First-principles data

According to r2SCAN, Ir replacing Ta in WC-type TaN (remark: a doubtful electronic state; not checked against measurements) has a trace of the relaxation volume tensor of 1.3 Å3, a biaxial strain coefficient of the formation energy, (001) plane, tensile strain positive of -37 meV/% and a strain derivative of the defect formation energy under uniaxial tension along [100] of -13 meV/%. At the r2SCAN level, Zn replacing Sn in tetragonal rutile SnO₂ (global-minimum configuration found for each charge state) (remark: not checked against measurements) shows a relaxation volume for q = -2, EF at the VBM of 2.4 Å3, a defect relaxation volume in charge state -2 at EF = E_CBM of -14.7 Å3, a dE_f/dε_∥ ((001) biaxial strain, tension positive, charge state -2, EF = E_VBM) of -56 meV/% and a first derivative of the defect formation energy with respect to tensile strain, [100] uniaxial stress, q = -2, Fermi level pinned at the top of the valence band of -11 meV/%. At the r2SCAN level, a Ta vacancy in body-centered cubic Ta (at the lowest point of the migration energy curve) (remark: the same calculation in PBEsol missed its lab check) shows a trace of the relaxation volume tensor of -8.1 Å3. According to HSE06, a pair made of N replacing C and a C vacancy in 3C-SiC (global-minimum configuration found for each charge state) (remark: not checked against measurements) has a relaxation volume for q = +1, EF at the VBM of -5.2 Å3, a defect relaxation volume in charge state +1 at EF = E_CBM of -5.6 Å3, a biaxial strain coefficient of the defect formation energy ((001) plane, tensile positive), lowest value over all orientations, charge state +1, Fermi energy at the valence-band edge of -26 meV/%, an upper bound over defect orientations of the formation energy change per unit tensile biaxial strain in the (001) plane, charge +1, Fermi level at VBM of 353 meV/%, a strain derivative of the defect formation energy for uniaxial stress along [110] (tensile strain positive), charge state +1, EF at the VBM, minimum over defect orientations of -33 meV/% and a strain coefficient of the formation energy (tension positive) for uniaxial loading along [110] with free lateral relaxation, most positive over orientations, charge +1, Fermi level at EV of 195 meV/%. According to r2SCAN, interstitial O in MgO (Fm-3m) (in its lowest form at each charge) (remark: not checked against measurements) has a relaxation volume for q = -2, EF at the VBM of 28.5 Å3, a defect relaxation volume in charge state -2 at EF = E_CBM of 8.9 Å3, a dE_f/dε_∥ ((001) biaxial strain, tension positive, charge state -2, EF = E_VBM) of -412 meV/% and a first derivative of the defect formation energy with respect to tensile strain, [110] uniaxial stress, q = -2, Fermi level pinned at the top of the valence band of -196 meV/%. According to r2SCAN, a pair made of Zr replacing Al and an Al vacancy in w-AlN (global-minimum configuration found for each charge state) (remark: not checked against measurements) has a relaxation volume for q = -2, EF at the VBM of 10.8 Å3, a defect relaxation volume in charge state -2 at EF = E_CBM of -2.7 Å3, a dE_f/dε_∥ ((001) biaxial strain, tension positive, charge state -2, EF = E_VBM) of -644 meV/%, a strain derivative of the defect formation energy for uniaxial stress along [100] (tensile strain positive), charge state -2, EF at the VBM, minimum over defect orientations of -249 meV/% and a strain coefficient of the formation energy (tension positive) for uniaxial loading along [100] with free lateral relaxation, most positive over orientations, charge -2, Fermi level at EV of -220 meV/%. According to HSE06, a Cu interstitial defect in cubic diamond (C) (at the lowest point of the migration energy curve) (remark: a rival form or path lies close; the same calculation in r2SCAN missed its lab check) has a relaxation volume of the defect with charge 0 of 16.4 Å3. At the r2SCAN level, Sn replacing Ru in RuAl (Pm3̄m) shows a ΔV_rel, 216-site supercell of 8.6 Å3, a minimum interatomic distance between the defect atom and Al of 2.79 Å and a Bader charge of the Sn defect atom of -0.47 e. At the r2SCAN level, Hf replacing Cu in θ-CuAl₂ (remark: not checked against measurements) shows a trace of the relaxation volume tensor of 20.3 Å3, a biaxial strain coefficient of the formation energy, (001) plane, tensile strain positive of -145 meV/% and a strain derivative of the defect formation energy under uniaxial tension along [100] of -46 meV/%. According to DD-r²SCAN, a pair made of Si replacing La and an O vacancy in hexagonal La₂O₃ (P3̄m1) (global-minimum configuration found for each charge state) (remark: not checked against measurements) has a relaxation volume for q = +2, EF at the VBM of -0.6 Å3 and a defect relaxation volume in charge state +2 at EF = E_CBM of 0.4 Å3. According to r2SCAN, a C interstitial defect in NiAl (Pm3̄m) (another low-energy site, C with 2 Al and 4 Ni neighbors, 1.43 Å from the nearest ideal Al lattice position) (remark: rough, from a coarse k-mesh) has a trace of the relaxation volume tensor of 10.8 Å3. According to PBEsol, a Li interstitial defect in InGaZnO₄ (P2/m) (ordered cations, minimum-energy point on the diffusion path) (remark: a rival form or path lies close; not checked against measurements) has a relaxation volume for q = +1, EF at the VBM of 6.1 Å3 and a defect relaxation volume in charge state +1 at EF = E_CBM of 9.5 Å3.